First-principles data

| Compound | System | Functional | Remark | Fermi-contact hyperfine coupling of ²⁰⁷Pb [MHz] | Anisotropic ²⁰⁷Pb hyperfine constant b (A∥ = a + 2b) [MHz] |
|---|---|---|---|---|---|
| β-Si₃N₄ | substitutional Pb on the Si site, charge -1, spin 1/2, about Cs symmetry, nucleus: Pb with 4 N at 2.12 to 2.15 Å, part of the defect and with the most spin | PBEsol on HSE06 geometries | this charge is never the stable one; the isotropic part lacks core polarization | 30543 | -17.4 |